Calculated properties

orthorhombic ordered HgSe0.5Te0.5 in Fdd2, no. 43 by DFT (PBEsol) -> atomic volume 31.7 Å^3/atom
monoclinic TiGeO4 in C2/m, no. 12 by r²SCAN+D3(BJ) -> atomic volume 10.8 Å^3/atom
Ba2CaUO6 in P21/c by DFT (r2SCAN) -> atomic volume 16.4 Å^3/atom
orthorhombic Ir4V2Ti2ScY in C222, no. 21 by DFT (r2SCAN) -> atomic volume 18.1 Å^3/atom
Ca2In2S5 in P-3m1 by HSE06+D3 -> atomic volume 25.2 Å^3/atom
cubic Ni4TaZr in F-43m, no. 216 by DFT (r2SCAN) -> atomic volume 13.2 Å^3/atom
tetragonal ordered Cd0.5Hg0.5Ge0.5Si0.5P2 in I-4, no. 82 by DFT (LDA) -> atomic volume 21.0 Å^3/atom
LuScAg4O8 in I-4 by DFT (PBEsol) -> atomic volume 11.7 Å^3/atom
monoclinic InMgCsAs2 in C2/m, no. 12 by AM05 -> atomic volume 32.7 Å^3/atom
monoclinic NiPt3Ta in C2/c, no. 15 by PET-OMat-S (machine-learned potential) -> atomic volume 15.0 Å^3/atom
LuSc5IrO12 in P1 by DFT (PBEsol) -> atomic volume 11.4 Å^3/atom
monoclinic Sn2GeTe4 in C2/m, no. 12 by DFT (r2SCAN) -> atomic volume 31.5 Å^3/atom
tetragonal CsCO in I4/mmm, no. 139 by hybrid DFT (HSE06) -> atomic volume 21.9 Å^3/atom
orthorhombic ordered Sc1.5In0.5TiZnN in Fmmm, no. 69 by BEEF-vdW -> atomic volume 16.5 Å^3/atom
tetragonal MoZrHf in I4mm, no. 107 by DFT (PBEsol) -> atomic volume 19.3 Å^3/atom
trigonal HfLi2Br6 in P-31m, no. 162 by SevenNet-0+D3(BJ) (machine-learned potential) -> atomic volume 25.7 Å^3/atom